We ran DFT (r2SCAN) on TiPdPt₁₄ intermetallic (P4/mmm) and found that its colour CIELAB (L*) is 89, its colour CIELAB (a*) is 0.00, its colour CIELAB (b*) is 3 and its colour CIELAB (C*) is 3. When La₂Mg₅Ag₅ intermetallic (Pmmm) is calculated with DFT (r2SCAN), the colour CIELAB (L*) is 85, the colour CIELAB (a*) is 0.00, the colour CIELAB (b*) is 13 and the colour CIELAB (C*) is 13. We ran DFT (r2SCAN) on Pd₃Zn intermetallic (P6₃/mmc) and found that its colour CIELAB (L*) is 80, its colour CIELAB (a*) is 2, its colour CIELAB (b*) is 2 and its colour CIELAB (C*) is 3. When Mg₅PdAu₂In₂ intermetallic (P4/mbm) is calculated with DFT (r2SCAN), the colour CIELAB (L*) is 93, the colour CIELAB (a*) is -1, the colour CIELAB (b*) is 1 and the colour CIELAB (C*) is 2. We ran DFT (r2SCAN) on Ti₄IrPd intermetallic (P4/mmm) and found that its colour CIELAB (L*) is 82, its colour CIELAB (a*) is -2, its colour CIELAB (b*) is 3 and its colour CIELAB (C*) is 4. When SrZnBi₂ intermetallic (I4/mmm) is calculated with r2SCAN+rVV10, the colour CIELAB (L*) is 71, the colour CIELAB (a*) is -2, the colour CIELAB (b*) is -12 and the colour CIELAB (C*) is 13. We ran DFT (r2SCAN) on Hf2TaNb5 (I4/mmm) and found that its colour CIELAB (L*) is 76, its colour CIELAB (a*) is 12, its colour CIELAB (b*) is 3 and its colour CIELAB (C*) is 12. When the lanthanum platinum gold arsenide La₂Pt₃AuAs₄ (P4̄m2) is calculated with DFT (r2SCAN), the colour CIELAB (L*) is 74, the colour CIELAB (a*) is -3, the colour CIELAB (b*) is -1 and the colour CIELAB (C*) is 3. When the lanthanum iridium platinum germanide LaIrPtGe₂ (P4/nmm) is calculated with DFT (r2SCAN), the colour CIELAB (L*) is 73, the colour CIELAB (a*) is -2, the colour CIELAB (b*) is 0.00 and the colour CIELAB (C*) is 2. When VMo₇ intermetallic (P4/mmm) is calculated with DFT (r2SCAN), the colour CIELAB (L*) is 81, the colour CIELAB (a*) is 0.00, the colour CIELAB (b*) is 1 and the colour CIELAB (C*) is 1. When LaPt₄In intermetallic (F4̄3m) is calculated with DFT (r2SCAN), the colour CIELAB (L*) is 81, the colour CIELAB (a*) is -4, the colour CIELAB (b*) is 2 and the colour CIELAB (C*) is 5. When the strontium copper germanide SrCuGe (P6̄m2) is calculated with DFT (r2SCAN), the colour CIELAB (L*) is 85, the colour CIELAB (a*) is -6, the colour CIELAB (b*) is 11 and the colour CIELAB (C*) is 12. We ran DFT (r2SCAN) on ScHfNb (P4/nmm) and found that its colour CIELAB (L*) is 76, its colour CIELAB (a*) is 2, its colour CIELAB (b*) is 4 and its colour CIELAB (C*) is 5. When the scandium niobium nitride Sc₄NbN₅ (Immm) is calculated with DFT (r2SCAN), the colour CIELAB (L*) is 57, the colour CIELAB (a*) is 18, the colour CIELAB (b*) is 18 and the colour CIELAB (C*) is 25. We ran DFT (r2SCAN) on the molybdenum cobalt boride Mo₂CoB₂ (Immm) and found that its colour CIELAB (L*) is 80, its colour CIELAB (a*) is 0.00, its colour CIELAB (b*) is 2 and its colour CIELAB (C*) is 3. When Sc8GeSe4S3 (R-3m) is calculated with DFT (r2SCAN), the colour CIELAB (L*) is 62, the colour CIELAB (a*) is -3, the colour CIELAB (b*) is 5 and the colour CIELAB (C*) is 6.